Simulation summary

| Formula | Symmetry | System | Functional | Remark | Result |
|---|---|---|---|---|---|
| 4H-SiC(0001), with one OH on each top Si atom | - | Cl atom (in Cl3Hf; bonded to Hf; one of 3 alike) of the adsorbed product of the step O-H* + HfCl4 → O-HfCl3* + HCl, coverage 1.02 per nm² | HSE06 ΔSCF on r2SCAN+rVV10 geometries | not checked against measurements; an idealized termination; the product may have lower forms | core-level Cl 2p3/2 binding-energy shift (relative to Cl bonded to Hf in gaseous HfCl4) -2.86 eV |
| gaseous C5F12 | - | name: perfluoropentane | PBE0-D3(BJ)//ωB97X-D3(BJ) | - | vertical ionization energy 12.22 eV; adiabatic ionization energy 11.46 eV |
| a-In–Ga–Zn–O with cation ratio In:Ga:Zn = 5:1:6 | - | In atom (bonded to 5 O at 2.04 to 2.41 Å), quenched sample no. 3, free of defects | HSE06 on r2SCAN geometries | such values missed their lab check, which had only other elements; a learned potential made the glass | quadrupole coupling C_Q of ¹¹⁵In -367 MHz |
| hydroxylated (-111) face of monoclinic-phase HfO2 bearing 2.3 terminal and 2.3 bridging OH groups per square nanometer | - | Cl atom (bonded to Mo; one of 2 alike) of intact adsorbed MoOCl4, surface coverage 0.76 nm⁻² | HSE06 ΔSCF on r2SCAN+rVV10 geometries | not checked against measurements; partly dissociated, with a bond stretched by over 18%; a bond of the surface opens; less sure, as electrons probably drifted into a level that the hole pulls down | core-level Cl 2p3/2 binding-energy shift (relative to Cl bonded to Mo in gaseous MoOCl4) -2.13 eV |
| indium(III) phosphide (InP) | - | Fe substituting for In, neutral defect with 5 unpaired electrons | HSE06 (partly with r2SCAN force constants) + T-matrix and Boltzmann transport | the same calculation in r2SCAN missed its lab check; leaves out scattering by the defect's spin or reorientation | lattice thermal conductivity at 300 K (1e17 defects/cm³) 71.6 W/(m K); lattice thermal conductivity at 300 K (1e18 defects/cm³) 70.9 W/(m K); lattice thermal conductivity at 300 K (1e19 defects/cm³) 64.9 W/(m K); lattice thermal conductivity at 300 K (1e20 defects/cm³) 40.7 W/(m K); lattice thermal conductivity at 300 K (1e21 defects/cm³) 16.7 W/(m K) |
| H-covered Si(001)-2×1, with its top two layers of Ge | - | reaction H* + H* → H2(g) (recombinative desorption) with one atom from each of two neighbouring top atoms that aren't dimerised (GeH-H and GeH-H), 2.36 nm² simulation cell | r2SCAN+rVV10 | - | zero-point correction to the activation barrier -0.09 eV; zero-point correction to the reaction energy (to the separated products) -0.13 eV |
| α-Al2O3 (0001) (hydroxylated, bridging OH: 15.3 nm⁻²) | - | C atom (in C3H9HfO3; bonded to 3 H and O; one of 3 alike) of the adsorbed product of the step O-H* + Hf(OMe)4 → O-Hf(OMe)3* + MeOH, surface coverage 0.73 nm⁻² | r2SCAN ΔSCF on r2SCAN+rVV10 geometries | not checked against measurements; the product may have lower forms | core-level C 1s binding-energy shift (relative to C bonded to 3 H and O in gaseous Hf(OMe)4) -1.59 eV; initial-state part of the C 1s shift (relative to C bonded to 3 H and O in gaseous Hf(OMe)4) -0.78 eV; final-state (screening) part of the C 1s shift (relative to C bonded to 3 H and O in gaseous Hf(OMe)4) -0.81 eV |
| CH3C(C)N adsorbed on the Co(0001) surface | - | - | rev-vdW-DF2 | this method missed its lab check | formation energy (against CH4(g), NH3(g) and H2(g)) 3.30 eV |
| reaction ZnCl2(AsH3)(g) → ZnCl2(g) + AsH3(g) | - | - | B2GP-PLYP-D3(BJ)//ωB97X-D3(BJ) | not checked against measurements | bond dissociation energy at 0 K 0.36 eV |
| β-silicon nitride | P6_3/m | N vacancy complexed with H at an interstitial site, charge -1, spin 1/2, on the N site with 3 Si at a mean 1.74 Å, about C1 symmetry, nucleus: Si with 3 N at 1.79 to 1.82 Å, 2.79 Å from the atom with the most spin | DD-PBE0 on HSE06 geometries | this charge is never the stable one | net spin on the atom (in its Voronoi cell) 0.133 electrons |
| dried amorphous SiO2 substrate with exposed, strained silicon sites and 1.4 × 10¹⁴ free OH groups per cm² | - | reacted SiH4 (split into SiH3 (on O) and H (on Si)), surface coverage 0.69 nm⁻² | r2SCAN on r2SCAN+rVV10 geometries | one small patch, and a learned potential made the glass; the surface is metastable, as it has a lower form; other products may be lower | shift of the vacuum level by the adsorbate (relative to the adsorbate-free surface) -0.30 eV |
| Heusler MgNi2In | Fm-3m | r2SCAN structure | LAK + Boltzmann transport with a constant mean free path | not checked against measurements | transverse orbital magnetoresistance Δρ/ρ (averaged over three axes, with field times mean free path at 100 T nm) 1.2 %; transverse orbital magnetoresistance Δρ/ρ (averaged over three axes, with field times mean free path at 1000 T nm) 24 %; longitudinal orbital magnetoresistance Δρ/ρ (averaged over three axes, with field times mean free path at 100 T nm) 0.16 %; longitudinal orbital magnetoresistance Δρ/ρ (averaged over three axes, with field times mean free path at 1000 T nm) 4.2 % |
| the gas-phase dissociative electron attachment e⁻ + SnF4(PMe3) → SnF3(PMe3) + F⁻ | - | - | PBE0-D3(BJ)//ωB97X-D3(BJ) | not checked against measurements | thermochemical threshold energy at 0 K 1.51 eV |
| a-In–Ga–Zn–O with cation ratio In:Ga:Zn = 2:1:3 | - | O atom (neighbours Zn at 1.92 Å (which has 4 O), Ga at 1.97 Å (5 O), In at 2.06 Å (5 O); 2.42 Å from the defect) at an O vacancy holding one H (charge -1; as H on metal; the missing O was bonded to 2 In and 2 Zn; nearest metals Zn at 1.9 Å, In at 1.9 Å, Zn at 2.3 Å, In at 2.6 Å and Zn at 3.7 Å) | HSE06 on r2SCAN geometries | such values missed their lab check; a learned potential made the glass; it may ionize in a larger cell; metals trap two of the electrons, and in HSE06 such forms are almost never as stable as charge +1 | quadrupole coupling C_Q of ¹⁷O 4.79 MHz; field-gradient asymmetry η 0.10 |
| gaseous SnH2(OH2) | - | name: aquadihydridotin | ωB97X-D3(BJ) | - | zero-point energy 0.977 eV; lowest harmonic wavenumber 31 cm-1; highest harmonic wavenumber 3910 cm-1 |
| O(2×2)/Ru(0001) surface with hcp-site O at 1/4 ML coverage | - | surface Ru atom (bonded to 9 Ru, and to Mo of the adsorbate; 1.2 Å below the adsorbate-free surface's top heavy atom) beside reacted Mo(C6H6)2 (split into C6H6Mo (on O and Ru) and C6H6 (with no bond to the surface)), surface coverage 0.99 nm⁻² | PBEsol ΔSCF on r2SCAN+rVV10 geometries | its lab check passed, but had no case like this; other products may be lower | core-level Ru 3d5/2 binding energy (from the Fermi level, calibrated to one measured line) 279.68 eV; core-level Ru 3d5/2 binding-energy shift (relative to the substrate's own line) -0.32 eV |
| process e⁻ + AsH(SiH3) → AsH + SiH3⁻ (dissociative attachment, gas phase) | - | - | r2SCAN-D4//ωB97X-D3(BJ) | not checked against measurements | thermochemical threshold energy at 0 K 1.26 eV |
| bare monoclinic ZrO2(-111) | - | reaction Zr* + 4 Hacac(g) → Zr vacancy holding 4 H + Zr(acac)4(g) at a top Zr atom (originally bonded to 6 O), 1.33 nm² cell | rev-vdW-DF2//r2SCAN+rVV10 | r2SCAN+rVV10 missed its lab check on which materials etch | overall reaction energy per atom removed -1.99 eV |
| bare Mo(110) | - | O atom (in C4O4W; bonded to C) of the adsorbed product of the step W(CO)5* → W(CO)4* + CO* (earlier: W(CO)6 dissociates at its bond to CO), coverage 0.89 per nm² | r2SCAN ΔSCF on r2SCAN+rVV10 geometries | its lab check passed, but had no case like this; the product may have lower forms; a charge-transfer final state, so the main line may lie higher | core-level O 1s binding energy (from the Fermi level, calibrated to one measured line) 532.21 eV |
| HN(CH3)2* on TiSi2(131) (C54 phase, Si/Ti termination, cell with a < b < c) | - | - | optB88-vdW//rev-vdW-DF2 | the same calculation in rev-vdW-DF2 missed its lab check on binding energies | harmonic free energy of adsorption at 10 Pa (200 °C) -0.48 eV; harmonic free energy of adsorption at 10 Pa (300 °C) -0.23 eV; harmonic free energy of adsorption at 10 Pa (400 °C) 0.01 eV |
| cleavage of the Si–Br bond in the SiH2(SiH3)–Br cluster model of halogen-etched silicon by OH⁻ in aqueous solution | - | 1 M etchant, +3 explicit H2O, direct reaction, no adduct formed | ωB97M-V/SMD//B3LYP-D4 | this method missed its lab check | electronic energy of the reactant complex relative to the separated reactants -21.7 kJ/mol; electronic energy of the product complex relative to the separated reactants -171.9 kJ/mol |
| adsorbed SiO on silicon-terminated MoSi2(10-11) (hexagonal polymorph) | - | - | rev-vdW-DF2 | this method missed its lab check on binding energies | harmonic free energy of adsorption at 10 Pa (200 °C) -1.47 eV; harmonic free energy of adsorption at 10 Pa (300 °C) -1.22 eV; harmonic free energy of adsorption at 10 Pa (400 °C) -0.98 eV |
| O vacancy with added 2 F near the interface of orthorhombic Hf0.5Zr0.5O2(100) on amorphous SiO2 | - | in o-Hf0.5Zr0.5O2, 0.3 Å away from interface 1 | r2SCAN | one site in one model; not checked against measurements | passivation reaction energy (negative if exothermic) exchanging atoms with F2 molecules (Fermi level at mid-gap of orthorhombic Hf0.5Zr0.5O2) -7.66 eV; passivation reaction energy (negative if exothermic) from 2 HF, releasing H2 (Fermi level at mid-gap of orthorhombic Hf0.5Zr0.5O2) -2.02 eV |
| CH adlayer on the Mo/N-terminated β-Mo2N(001) surface | - | periodic surface cell of 1.08 square nanometres | RPBE//rev-vdW-DF2 | not checked against measurements | mean formation energy per adsorbate (0.9 per nm², against CH4(g) and H2(g)) 0.78 eV; mean formation energy per adsorbate (3.7 per nm², against CH4(g) and H2(g)) 1.03 eV; mean formation energy per adsorbate (5.6 per nm², against CH4(g) and H2(g)) 1.20 eV |
| reaction Ta(N(CH3)2)2(NH2)* → Ta(N(CH3)2)(NH2)* + N(CH3)2* on N-terminated ε-TaN(10-11) | - | - | rev-vdW-DF2 | this method missed its lab check | activation barrier from the adsorbed reactant 0.65 eV |
| interstitial H in amorphous In-Zn oxide (In:Zn = 1:3) | - | 153-atom sample no. 6, Fermi level at the conduction band minimum, against ½H2 | r2SCAN | a learned potential made the glass; not checked against measurements | formation energy at the most stable site (charge +1) -1.74 eV; formation energy at the most stable site (charge -1, counting only the hydride at -1) 1.12 eV |
| CH6N⁺ cation in water | - | singlet; ligand, in any protonation state: methylamine | B3LYP-D4/C-PCM with no outer waters | - | highest harmonic wavenumber 3497 cm-1 |
| bare Cu(111) slab | - | reaction C11H19O2* + H2 → Hthd + H* at a full inhibitor layer of 2,2,6,6-tetramethyl-3,5-heptanedione (enol) (bound by Hthd → C11H19O2* + ½ H2; 1.3 per nm²), lateral cell area 1.48 nm², under 10 Pa of gas | transition-state theory on optB88-vdW//r2SCAN+rVV10 | r2SCAN+rVV10 missed its lab check on layers' densities and losses | log10 of the net rate per site in s⁻¹, ignoring competing reactions (150 °C) -1.9; log10 of the net rate per site in s⁻¹, ignoring competing reactions (250 °C) -0.9; log10 of the net rate per site in s⁻¹, ignoring competing reactions (350 °C) -0.3; log10 of the net rate per site in s⁻¹, ignoring competing reactions (450 °C) 0.1 |
| Hf0.5Zr0.5O2 in the tetragonal P42/nmc structure with Lu replacing 6.25% of the cations, charge-balanced by vacancies on 1.56% of the O sites | - | epitaxial constraint: polar phase (001), biaxial strain 0%, orientation of lowest energy for this phase, 1 SQS, Hf15Zr15Lu2O63 | r2SCAN+rVV10 | not checked against measurements; the tetragonal cell is distorted, and is tetragonal only on average | mean optical permittivity 4.83 |
| CH3CH2CH2 surface species on an Al3Ti(110) slab with aluminum termination | - | - | optB88-vdW//rev-vdW-DF2 | the same calculation in rev-vdW-DF2 missed its lab check | formation energy (against CH4(g) and H2(g)) 1.67 eV |
| cubic ruthenium monosilicide (RuSi) | Pm-3m | F at a vacancy trap on the Si sublattice, fluorine with 8 Ru and 6 Si in its coordination shell | r2SCAN | - | vibrational energy ħω of F in the fixed host (lowest of three modes) 25 meV; vibrational energy ħω of F in the fixed host (middle of three modes) 25 meV; vibrational energy ħω of F in the fixed host (highest of three modes) 25 meV |
| a-In–Ga–Zn–O with cation ratio In:Ga:Zn = 1:3:2 | - | O atom (bonded to 2 In, 1 Ga and 1 Zn; 3.73 Å from the defect) at interstitial H (charge +1; as a hydroxyl; nearest metals Ga at 2.5 Å, In at 2.6 Å, Zn at 2.7 Å, Ga at 2.9 Å and Ga at 3.3 Å) | HSE06 on r2SCAN geometries | such values missed their lab check; a learned potential made the glass; the sign means little, as η is near 1 | quadrupole coupling C_Q of ¹⁷O -1.62 MHz |